Computed values

Compound & Symmetry & Case & Functional & Remark & Result \\
\hline
trigonal ZrNi$_{8}$Zn$_{3}$ & P3m1 & neutral zirconium-on-nickel antisite defect (site 2 of 4), supercell size: 36 atoms, reference: pure elements & SevenNet-0 (machine-learned potential) & - & formation enthalpy -0.5 eV \\
monoclinic Ti$_{2}$Cr$_{2}$C$_{3}$ & C2/m & - & r2SCAN meta-GGA & doubtful: the cells may be in different spin or electronic states, so their differences needn't come from the stated change & minimum interatomic distance 1.926 angstrom \\
tetragonal YRu$_{2}$Zn$_{2}$C & P4/mmm & neutral interstitial zinc, supercell of 24 atoms & HSE06 hybrid DFT & - & density of electronic states g(E) within roughly 0.4 eV on either side of the Fermi level 0.282 states/eV per atom \\
monoclinic HgZn$_{3}$SSe$_{3}$ & Cm & - & HSE06 hybrid DFT & - & lattice parameter a 13.48 angstrom; unit-cell parameter b 4.049 angstrom; cell parameter along the c axis 7.062 angstrom; calculated density 5.824 g/cm3; mean NN distance 2.439 angstrom; ∠(a, c) of the conventional cell 100.0 deg \\
cubic K$_{2}$NaZnF$_{6}$ & Fm-3m & (110) facet, 8.8 Å thick & DFT-LDA & - & density of electronic states g(E) within roughly 0.2 eV on either side of the Fermi level 0.693 states/eV per atom \\
hexagonal MgYAl & P6$_{3}$/mmc & (10-10) facet, 13.1 Å thick & PET-OMAD-S (machine-learned potential) & - & E$_{surf}$ 1.3 J m⁻² \\
In2Al3N5 & C2 & neutral N vacancy (next to 2 Al), 30-atom cell, from the pure elements & HSE06 hybrid DFT & doubtful: it includes the strain energy of another functional's geometry & formation enthalpy 3.7 eV \\
orthorhombic Ti$_{4}$Pt$_{3}$NiGe$_{4}$ & Amm2 & phosphorus substitutional on germanium (next to 4 Pt), sublattice concentration 1/8 & HSE06 hybrid DFT & - & theoretical widest band gap in the vicinity of the Fermi level 0.950 eV; theoretical ε(lowest unoccupied) − ε(highest occupied) 0.000 eV \\
SrCa2Cu2 & P4/mbm & Hf substituting for Sr, 1 in 6 & r2SCAN meta-GGA & - & ΔE$_{sub}$ 0.8 eV \\
monoclinic Y$_{5}$TeSe$_{5}$ & C2/m & (010) facet, 8.6 Å thick & SevenNet-0 (machine-learned potential) & - & E$_{surf}$ 0.3 J m⁻² \\
Ti4CP2N & P-3m1 & (11-20) surface, 7.8 Å film & HSE06 hybrid DFT & - & theoretical VBM–CBM gap 0.0 eV \\
LaYIr2P2O2 & P4mm & Se substituting for P (site 1 of 2), 1 in 8 & HSEsol & - & density of electronic states g(E) within roughly 0.4 eV on either side of the Fermi level 0.147 states/eV per atom \\
tetragonal BaAgO$_{2}$ & P4/mmm & neutral silver-on-barium antisite defect, supercell of 32 atoms & r2SCAN meta-GGA & - & density of electronic states g(E) within roughly 0.4 eV on either side of the Fermi level 0.331 states/eV per atom \\
WAlO4 & C2/m & (110) surface, 14.5 Å film & HSE03 & - & IP 6.0 eV \\
tetragonal BaGaAl & P4/nmm & (100) facet, 4.4 Å thick & SCAN+rVV10 & - & IP 2.8 eV \\
monoclinic Ba$_{2}$Zn$_{4}$Si$_{3}$GeO$_{14}$ & Pm & - & r2SCAN meta-GGA & - & harmonic mean of the directional hole effective masses 2.723 m_e; alloy formation enthalpy from the Cmcm parent compounds BaZn$_{2}$Si$_{2}$O$_{7}$ and BaZn$_{2}$Ge$_{2}$O$_{7}$ 1.465 meV per atom \\